DFT-r2SCAN run on HfAu2Zn in Fm-3m finished: ΔEf = -0.46 eV atom⁻¹
DFT-r2SCAN run on Pd2SnSb in Pmma finished: ΔEf = -0.47 eV atom⁻¹
DFT-r2SCAN run on tetragonal Sr2Pd4ZnGa3 in P-4m2 finished: ΔEf = -0.72 eV atom⁻¹
DFT-r2SCAN run on orthorhombic CaYAg2Ga4 in Amm2 finished: ΔEf = -0.47 eV atom⁻¹
DFT-r2SCAN run on monoclinic barium calcium carbonate (BaCa(CO3)2) in C2/c finished: ΔEf = -2.43 eV atom⁻¹
r2SCAN+rVV10 run on monoclinic LiTl3U2S6 in C2/m finished: ΔEf = -1.28 eV atom⁻¹
DFT-r2SCAN run on rhombohedral Sc4NiCu2Zn in R-3m finished: ΔEf = -0.35 eV atom⁻¹
DFT-r2SCAN run on La2MgRh4Si3 in P-4m2 finished: ΔEf = -0.99 eV atom⁻¹
DFT-r2SCAN run on Hf4AsP3 in R-3m finished: ΔEf = -1.30 eV atom⁻¹
r2SCAN+rVV10 run on monoclinic GdICl2 in C2/m finished: ΔEf = -2.28 eV atom⁻¹
DFT-r2SCAN run on trigonal NaBaCuF6 in P312 finished: ΔEf = -2.84 eV atom⁻¹
r2SCAN+U run on rhombohedral InGaCr2O6 in R3 finished: ΔEf = -2.17 eV atom⁻¹